Calculated properties

According to HSE06, the cesium beryllium arsenide CsBeAs (P6₃/mmc) has a calculated energy band gap of 1.03 eV. According to HSE06, the sodium phosphide NaP (P2₁2₁2₁) has a calculated energy band gap of 1.55 eV. At the HSE06 level, NaNbO3 (R3c) shows a calculated energy band gap of 4.30 eV. Measurements on NaNbO3 (perovskite, Pbcm) find a band gap of 3.3 eV. At the GW (G₀W₀@r2SCAN) level, the sodium magnesium arsenide NaMgAs (P4/nmm) (start: r²SCAN) shows a calculated energy band gap of 2.36 eV. According to r2SCAN+D4, AsSeCl (P21/c) has a calculated energy band gap of 1.65 eV. At the HSE06 level, In2SeS (R3m) shows a calculated energy band gap of 1.41 eV. According to HSE06, the potassium iridium telluride KIrTe₂ (R3̄m) has a calculated energy band gap of 1.58 eV. At the DD-r2SCANH with spin-orbit coupling level, Ag2InAlTe4 (I-4) shows a calculated energy band gap of 1.50 eV. At the HSE06 level, ZnTeO₃ (P2₁/c) shows a calculated energy band gap of 4.87 eV. At the an optimally tuned hybrid with spin-orbit coupling level, Ba₃In₂O₅Cl₂ (I2₁3) shows a calculated energy band gap of 5.21 eV. At the r2SCAN level, Li2Ba3CuAs3 (P3m1) shows a calculated energy band gap of 0.75 eV. According to HSE06, the cesium barium arsenide CsBaAs (P4/nmm) has a calculated energy band gap of 1.52 eV. According to HSE06, Te₇O₁₂F₄ (P1) has a calculated energy band gap of 4.35 eV. At the HSE06 level, the strontium calcium tin selenide Sr₂Ca₂SnSe₅ (C2) shows a calculated energy band gap of 2.36 eV. At the DD-r2SCANH with spin-orbit coupling level, Hg₂(CN₂)Cl₂ (P2₁/c) shows a calculated energy band gap of 3.94 eV. At the HSE06 level, Sr₂CuSbI₂ (R3m) shows a calculated energy band gap of 1.08 eV. At the HSE06 level, LiHfNSe (Pmmn) shows a calculated energy band gap of 2.58 eV. According to r2SCAN, rhombohedral Ni₃Se₂ (R32) has a calculated energy band gap of 0.00 eV. At the HSE06 level, the sodium barium phosphide NaBaP (P6̄2m) shows a calculated energy band gap of 1.56 eV. At the HSE06 level, Li3Ca2SbO6 (C2/m) shows a calculated energy band gap of 5.08 eV. According to HSE06, Cs2InBrF4 (P4/mmm) has a calculated energy band gap of 3.50 eV. At the r2SCAN+rVV10 level, β-BaZr(PO₄)₂ shows a calculated energy band gap of 4.51 eV. According to G0W0 with spin-orbit coupling, TlRe3Se4Cl2 (P-1) has a calculated energy band gap of 2.27 eV. At the an optimally tuned hybrid level, P₂O₃ (Fdd2) shows a calculated energy band gap of 7.61 eV. According to HSE06, La₂O₂Te (I4/mmm) has a calculated energy band gap of 2.78 eV. According to HSE06, Ca₃Rh(CN)₃ (P6₃/m) has a calculated energy band gap of 1.29 eV. According to r2SCAN+rVV10, Ra₂LaI₂Br₅ (P2₁/m) has a calculated energy band gap of 2.84 eV. At the HSE06 level, the thallium calcium yttrium selenide TlCaYSe₃ (Imm2) shows a calculated energy band gap of 1.63 eV. At the PBEsol level, the zirconium ruthenium silicide ZrRuSi (P6̄2m) shows a calculated energy band gap of 0.00 eV. As measured, ZrRuSi (P-62m) has a band gap of 0 eV (Fe2P type, a metal, no gap). According to HSE06, KCuO2 (Cmcm) has a calculated energy band gap of 2.97 eV. According to HSE06, KHS (P21/m) has a calculated energy band gap of 4.47 eV. According to PBE, SrPd3B (Pm-3m) has a calculated energy band gap of 0.00 eV.